1. NbRhAs2 (Pnma): PBEsol frequency of the lowest Γ-point optical mode (negative values denote imaginary frequencies) 70.01 cm^-1
2. ordered Hf0.5Zr0.5N (C2/m): PBEsol frequency of the lowest Γ-point optical mode (negative values denote imaginary frequencies) 141.1 cm^-1